Computed values

- CaSb2Te4 in R-3m: r2SCAN+rVV10 and r2SCAN frequency of the most intense IR-active phonon 61 cm⁻¹, infrared intensity IIR of the strongest IR-active phonon 1210 km/mol, infrared intensity sum 3511 km/mol, largest ωLO among the polar modes 226 cm⁻¹
- InAlN2 in I-42d: r²SCAN frequency of the most intense IR-active phonon 589 cm⁻¹, infrared intensity IIR of the strongest IR-active phonon 1586 km/mol, infrared intensity sum 3946 km/mol, largest ωLO among the polar modes 795 cm⁻¹
- SrZn(AsO4)(OH) in P212121: r²SCAN frequency of the most intense IR-active phonon 3490 cm⁻¹, infrared intensity IIR of the strongest IR-active phonon 1107 km/mol, infrared intensity sum 5419 km/mol, largest ωLO among the polar modes 3514 cm⁻¹
- SrCr2F6 in C2/m: r2SCAN+U and HSE06 frequency of the most intense IR-active phonon 461 cm⁻¹, infrared intensity IIR of the strongest IR-active phonon 535 km/mol, infrared intensity sum 1982 km/mol, largest ωLO among the polar modes 565 cm⁻¹
- silver pyrosulfate in P-1: r²SCAN frequency of the most intense IR-active phonon 1182 cm⁻¹, infrared intensity IIR of the strongest IR-active phonon 1274 km/mol, infrared intensity sum 6111 km/mol, largest ωLO among the polar modes 1319 cm⁻¹
- NaNi(SO4)F·2H2O in P21/m: r2SCAN+U and HSE06 frequency of the most intense IR-active phonon 3596 cm⁻¹, infrared intensity IIR of the strongest IR-active phonon 1724 km/mol, infrared intensity sum 9769 km/mol, largest ωLO among the polar modes 3634 cm⁻¹
- MgMn5O8 in I-4m2: r2SCAN+U and HSE06 frequency of the most intense IR-active phonon 489 cm⁻¹, infrared intensity IIR of the strongest IR-active phonon 4899 km/mol, infrared intensity sum 9376 km/mol, largest ωLO among the polar modes 728 cm⁻¹
- Y4Al2O9 in P21/c: r²SCAN frequency of the most intense IR-active phonon 339 cm⁻¹, infrared intensity IIR of the strongest IR-active phonon 1000 km/mol, infrared intensity sum 11531 km/mol, largest ωLO among the polar modes 916 cm⁻¹
- Sr4GeSe5 in I4: r2SCAN+rVV10 and r2SCAN frequency of the most intense IR-active phonon 18 cm⁻¹, infrared intensity IIR of the strongest IR-active phonon 731 km/mol, infrared intensity sum 2410 km/mol, largest ωLO among the polar modes 220 cm⁻¹
- SrGeTeO6 in P312: r²SCAN frequency of the most intense IR-active phonon 527 cm⁻¹, infrared intensity IIR of the strongest IR-active phonon 2154 km/mol, infrared intensity sum 5321 km/mol, largest ωLO among the polar modes 741 cm⁻¹
- Ca4SbPO in I4mm: r²SCAN frequency of the most intense IR-active phonon 394 cm⁻¹, infrared intensity IIR of the strongest IR-active phonon 1253 km/mol, infrared intensity sum 4479 km/mol, largest ωLO among the polar modes 436 cm⁻¹
- zircon-type lutetium arsenate: r²SCAN frequency of the most intense IR-active phonon 794 cm⁻¹, infrared intensity IIR of the strongest IR-active phonon 1612 km/mol, infrared intensity sum 3816 km/mol, largest ωLO among the polar modes 941 cm⁻¹
- SnGeO3 in R-3: r²SCAN frequency of the most intense IR-active phonon 730 cm⁻¹, infrared intensity IIR of the strongest IR-active phonon 725 km/mol, infrared intensity sum 3642 km/mol, largest ωLO among the polar modes 882 cm⁻¹
- FeV(PO4)2F2 in P-1: r2SCAN+U and HSE06 frequency of the most intense IR-active phonon 818 cm⁻¹, infrared intensity IIR of the strongest IR-active phonon 4640 km/mol, infrared intensity sum 21811 km/mol, largest ωLO among the polar modes 1251 cm⁻¹
- Ca2Ni3O8 in C2/m: r2SCAN+U frequency of the most intense IR-active phonon 558 cm⁻¹, infrared intensity IIR of the strongest IR-active phonon 1820 km/mol, infrared intensity sum 7620 km/mol, largest ωLO among the polar modes 725 cm⁻¹
- lanthanum fluorosulfide in P6_3/mmc: r²SCAN frequency of the most intense IR-active phonon 168 cm⁻¹, infrared intensity IIR of the strongest IR-active phonon 747 km/mol, infrared intensity sum 1498 km/mol, largest ωLO among the polar modes 403 cm⁻¹
- SrMn(AsO4)2 in C2/m: r2SCAN+U and HSE06 frequency of the most intense IR-active phonon 713 cm⁻¹, infrared intensity IIR of the strongest IR-active phonon 2552 km/mol, infrared intensity sum 9730 km/mol, largest ωLO among the polar modes 937 cm⁻¹
- tetragonal Na3PS4 in P-421c: r²SCAN frequency of the most intense IR-active phonon 527 cm⁻¹, infrared intensity IIR of the strongest IR-active phonon 912 km/mol, infrared intensity sum 2266 km/mol, largest ωLO among the polar modes 562 cm⁻¹
- WSeS in P-6m2: r2SCAN+rVV10 and r2SCAN frequency of the most intense IR-active phonon 252 cm⁻¹, infrared intensity IIR of the strongest IR-active phonon 15.0 km/mol, infrared intensity sum 21.1 km/mol, largest ωLO among the polar modes 429 cm⁻¹
- Ag2Ru2O7 in C2/m: r2SCAN and HSE06 frequency of the most intense IR-active phonon 638 cm⁻¹, infrared intensity IIR of the strongest IR-active phonon 2571 km/mol, infrared intensity sum 8381 km/mol, largest ωLO among the polar modes 866 cm⁻¹
- Rb2LiVO4 in Cmc2_1: r²SCAN frequency of the most intense IR-active phonon 823 cm⁻¹, infrared intensity IIR of the strongest IR-active phonon 997 km/mol, infrared intensity sum 3673 km/mol, largest ωLO among the polar modes 907 cm⁻¹
- KZn2(HPO4)(PO4) in P-1: r²SCAN frequency of the most intense IR-active phonon 3050 cm⁻¹, infrared intensity IIR of the strongest IR-active phonon 2995 km/mol, infrared intensity sum 10191 km/mol, largest ωLO among the polar modes 3102 cm⁻¹
- YTiSi2O7 in C2: r2SCAN+U and HSE06 frequency of the most intense IR-active phonon 875 cm⁻¹, infrared intensity IIR of the strongest IR-active phonon 1671 km/mol, infrared intensity sum 10215 km/mol, largest ωLO among the polar modes 1107 cm⁻¹
- BaAgZnF6 in C2: r2SCAN and HSE06 frequency of the most intense IR-active phonon 374 cm⁻¹, infrared intensity IIR of the strongest IR-active phonon 466 km/mol, infrared intensity sum 1911 km/mol, largest ωLO among the polar modes 476 cm⁻¹
- MgInGaTe4 in I-4: r2SCAN+rVV10 and r2SCAN frequency of the most intense IR-active phonon 239 cm⁻¹, infrared intensity IIR of the strongest IR-active phonon 425 km/mol, infrared intensity sum 1288 km/mol, largest ωLO among the polar modes 267 cm⁻¹
- Ba3ThSe7 in Imm2: r2SCAN+rVV10 and r2SCAN frequency of the most intense IR-active phonon 150 cm⁻¹, infrared intensity IIR of the strongest IR-active phonon 348 km/mol, infrared intensity sum 1930 km/mol, largest ωLO among the polar modes 275 cm⁻¹
- CaRuO4 in I4_1/amd: r2SCAN and HSE06 frequency of the most intense IR-active phonon 775 cm⁻¹, infrared intensity IIR of the strongest IR-active phonon 1560 km/mol, infrared intensity sum 3656 km/mol, largest ωLO among the polar modes 884 cm⁻¹
- NiRhNbO6 in P4_2nm: r2SCAN+U and HSE06 frequency of the most intense IR-active phonon 522 cm⁻¹, infrared intensity IIR of the strongest IR-active phonon 4824 km/mol, infrared intensity sum 21608 km/mol, largest ωLO among the polar modes 798 cm⁻¹
- formicaite (calcium formate): r2SCAN+rVV10 and r2SCAN frequency of the most intense IR-active phonon 1600 cm⁻¹, infrared intensity IIR of the strongest IR-active phonon 2350 km/mol, infrared intensity sum 4231 km/mol, largest ωLO among the polar modes 2996 cm⁻¹
- CaAs2O6 in P-31m: r²SCAN frequency of the most intense IR-active phonon 531 cm⁻¹, infrared intensity IIR of the strongest IR-active phonon 2786 km/mol, infrared intensity sum 6005 km/mol, largest ωLO among the polar modes 786 cm⁻¹
- Sr2Ir3O8 in C2/m: PBEsol+U frequency of the most intense IR-active phonon 524 cm⁻¹, infrared intensity IIR of the strongest IR-active phonon 2181 km/mol, infrared intensity sum 7212 km/mol, largest ωLO among the polar modes 615 cm⁻¹
- dicesium pentasulfide in P2_12_12_1: r2SCAN+rVV10 and r2SCAN frequency of the most intense IR-active phonon 497 cm⁻¹, infrared intensity IIR of the strongest IR-active phonon 119 km/mol, infrared intensity sum 511 km/mol, largest ωLO among the polar modes 512 cm⁻¹